Simulation summary

Task: estimate the HISS result for interstitial H in amorphous In-W oxide (In:W = 14:1) (mean over samples, Fermi level at the conduction band minimum, against ½H2) (remark: a learned potential made the glass; not checked against measurements; single trapped electrons weren't searched, and may be lower in hybrids).
Answer: formation energy of the most favorable site in the +1 charge state -1.21 eV and formation energy at the most stable site in charge state -1 (hydride only at charge -1) 0.48 eV

Q: What does HSE06 (relaxed in HSE06) give for a-Sn-Zn-O (Sn:Zn = 1:1) containing an H_i defect (sample #6 (155 atoms), Fermi level at the CBM, relative to ½H2) (remark: a learned potential made the glass; not checked against measurements)?
A: The formation energy of the most favorable site in the +1 charge state is -1.17 eV and the formation energy at the most stable site in charge state -1 (hydride only at charge -1) is 0.93 eV.

Task: estimate the DD-PBE0 result for interstitial H in a non-crystalline In-Ga-Mg mixed oxide (In:Ga:Mg = 1:1:1 by moles of metal) (sample #5 (154 atoms), Fermi level at the CBM, relative to ½H2) (remark: a learned potential made the glass; not checked against measurements).
Answer: formation energy of the most favorable site in the +1 charge state -0.72 eV, formation energy at the most stable site in charge state -1 (hydride only at charge -1) -0.04 eV and defect formation energy at the lowest-energy site (q = -1, OH beside two trapped electrons) -0.69 eV

Q: What does HISS give for interstitial H in amorphous In-W-Zn oxide (In:W:Zn = 3:1:2) (155-atom sample no. 4, Fermi level at the conduction band minimum, against ½H2) (remark: a learned potential made the glass; not checked against measurements)?
A: The formation energy of the most favorable site in the +1 charge state is -0.68 eV and the formation energy at the most stable site in charge state -1 (hydride only at charge -1) is -0.23 eV.